Simulation summary

Task: estimate the LAK result for Hf2ZrWSi4 in Pmm2.
Answer: theoretical band gap 0.0 eV

Task: estimate the DFT-PBEsol result for TaPbGe2 in P-4m2.
Answer: volume 28 Å³/atom

Q: What does optB88-vdW give for HfTiGe2O8 in I-4m2 (remark: doubtful: it includes the strain energy of another functional's geometry)?
A: The energy of formation is -2.6 eV/atom.

Q: What does MACE-MPA-0 (machine-learned potential) give for KScSn2O6 in P4/mmm (remark: without LO-TO splitting)?
A: The top optical phonon is 789 cm-1.

Q: What does MACE-MPA-0 (machine-learned potential) give for Pb2SnHfO6 in P4/mmm?
A: The elastic constant C44 is 70.69 GPa.

Q: What does EAM (force field) give for Ni2Cu5 in C2/m (-3% isotropic strain within the (001) plane)?
A: The energy relative to the unstrained cell is 14.57 meV/atom and the mean in-plane stress, positive in tension is -6.997 GPa.

Task: estimate the rVV10 result for VW2MoS8 in P-6m2.
Answer: net moment 0.1 μB/atom

Q: What does DFT (LDA) give for ordered CdS0.875Se0.125 in P3m1 (uniaxial [1-100] strain of +1.5%)?
A: The theoretical band gap is 0.5 eV.